With PBE+D3, we obtain for GaInSb2 (P3m1) (+2% biaxial strain in the (0001) plane) a density of states within about 0.2 eV of the Fermi level of 0.035 states/eV per atom.
Calculations on a sheet of NbO2 with DFT-LDA yield a density of states within about 0.2 eV of the Fermi level of 0.709 states/eV per atom.
Calculations on TaWC (C2/m) (biaxial ε∥ = -3.6%, (001) plane) with DFT-LDA yield a density of states within about 0.2 eV of the Fermi level of 0.329 states/eV per atom.
Calculations on PdTe2 (P-3m1) (on the lattice of NiTe2) with DFT-LDA yield a density of states within about 0.2 eV of the Fermi level of 0.484 states/eV per atom.
Calculations on YScB₂N₄ (P4/mmm) with DFT-LDA yield a density of states within about 0.2 eV of the Fermi level of 0.250 states/eV per atom.
Calculations on LaFeSe3 (Pm-3m) (on the lattice of LaFeS3) with DFT-LDA yield a density of states within about 0.2 eV of the Fermi level of 1.056 states/eV per atom, a spin polarisation near the Fermi level of -60.36 % and a largest spin moment on one atom of 1.303 μB.
Calculations on rock-salt VN with MS2 yield a density of states within about 0.2 eV of the Fermi level of 0.759 states/eV per atom and a mean Fermi velocity of 4.520 10⁵ m/s.
With GGA-PBE, we obtain for Mo₃Al₅ (P4/mmm) (+4.5% [110]/[001] shear strain) a density of states within about 0.2 eV of the Fermi level of 0.702 states/eV per atom, an energy relative to the unstrained cell of 7.693 meV/atom and a shear stress of 3.548 GPa.
Calculations on Pd₃Ag₃Sn₂ (Pmm2) (+6.75% [010]/[100] shear strain) with GGA-PBE yield a density of states within about 0.2 eV of the Fermi level of 0.403 states/eV per atom, an energy relative to the unstrained cell of 6.263 meV/atom and a shear stress of 1.733 GPa.
With GGA-PBEsol, we obtain for RuCoPtSi₆ (P3m1) (+1.5% [11̄00]/[0001] shear strain) a density of states within about 0.2 eV of the Fermi level of 0.379 states/eV per atom, an energy relative to the unstrained cell of 2.162 meV/atom and a shear stress of 0.649 GPa.
With LDA+U, we obtain for V₂O₂Te (I4₁md) (under 15 GPa pressure) a density of states within about 0.2 eV of the Fermi level of 0.473 states/eV per atom, a spin polarisation near the Fermi level of 21.16 % and a largest spin moment on one atom of 1.628 μB.
Calculations on rock-salt VC (biaxial ε∥ = +2%, (001) plane) with LDA (VWN) yield a density of states within about 0.2 eV of the Fermi level of 0.594 states/eV per atom and a mean Fermi velocity of 4.492 10⁵ m/s.
Calculations on Hf₃C₂ (P6₃/mmc) (under 1.5 GPa pressure) with r2SCAN meta-GGA yield a density of states within about 0.2 eV of the Fermi level of 0.247 states/eV per atom.
With GGA-PBEsol, we obtain for RuNiAl4 (R-3m) (+2% biaxial strain in the (10-10) plane) a density of states within about 0.2 eV of the Fermi level of 0.542 states/eV per atom, an energy relative to the unstrained cell of 6.595 meV/atom and a mean in-plane stress, positive in tension of 3.410 GPa.
Calculations on Hf₂Mo₃C₅ (R3̄m) (+3% (0001) biaxial strain, out-of-plane dimension fixed) with GGA-PBEsol yield a density of states within about 0.2 eV of the Fermi level of 0.493 states/eV per atom, an energy relative to the unstrained cell of 42.11 meV/atom and a mean in-plane stress, positive in tension of 15.78 GPa.
With DFT-LDA, we obtain for ordered K₀.₅Na₀.₅TaS₃ (P4/mmm) (under 2 GPa pressure) (remark: doubtful) a density of states within about 0.2 eV of the Fermi level of 0.307 states/eV per atom.
Calculations on W6PtAl (Pm-3) (+1.5% biaxial strain in the (001) plane) with revPBE yield a density of states within about 0.2 eV of the Fermi level of 0.452 states/eV per atom.
With WC, we obtain for Si₂CGe (P3m1) (under 8 GPa pressure) a density of states within about 0.2 eV of the Fermi level of 0.264 states/eV per atom.
Calculations on TiSeTe (P6̄m2) (fixed MoSeTe cell) with GGA-PBE yield a density of states within about 0.2 eV of the Fermi level of 0.720 states/eV per atom.
Calculations on MnBiTe₃ (C2/m) (+4.5% [001]/[010] shear strain) with rev-vdW-DF2 (remark: doubtful) yield a density of states within about 0.2 eV of the Fermi level of 0.271 states/eV per atom.
With SCAN, we obtain for WNb₃ (Pmma) a density of states within about 0.2 eV of the Fermi level of 1.019 states/eV per atom.
Calculations on In3GaSb3As (Amm2) with GGA-PBE (remark: doubtful) yield a density of states within about 0.2 eV of the Fermi level of 0.090 states/eV per atom.
With GGA-PBEsol, we obtain for Pt₃Ni₃Sn₂ (P4̄m2) ([110] axis strained by -2.4%, remaining dimensions unchanged) (remark: doubtful) a density of states within about 0.2 eV of the Fermi level of 0.382 states/eV per atom.
With DFT-LDA, we obtain for α-Sc a density of states within about 0.2 eV of the Fermi level of 1.923 states/eV per atom and a mean Fermi velocity of 2.489 10⁵ m/s.